DFT results

| compound | symmetry | system | functional | remark | lowest principal value of the force dipole tensor at defect charge q = 0 (positive when it dilates the crystal) [eV] | P_2 (q = 0), elastic dipole tensor eigenvalue with P_1 ≤ P_2 ≤ P_3 (positive for expansion) [eV] | elastic dipole tensor, max. principal value (q = 0, > 0 for expansion) [eV] |
|---|---|---|---|---|---|---|---|
| monoclinic HfO2 | P21/c | Ta on Hf's site next to interstitial N, in its lowest form at each charge | HSE06 | not checked against measurements | -3.3 | 3.4 | 8.2 |